Computed values

With DFT (r2SCAN), we obtain for a Zn atom (bonded to 4 O; 2.48 Å from the defect) at an O vacancy holding two H (charge +2; as one H on metal and a hydroxyl; the missing O was bonded to 2 In and 2 Ga; nearest metals Ga at 1.8 Å, In at 2.0 Å, Ga at 2.4 Å, In at 2.6 Å and In at 3.7 Å) in amorphous InGaZnO4 (cooled at 270 K/ps) (remark: such values missed their lab check; a learned potential made the glass; the sign means little, as η is near 1) a ⁶⁷Zn quadrupole coupling C_Q (eQV_zz/h) of -40.0 MHz and a ηQ of 0.96.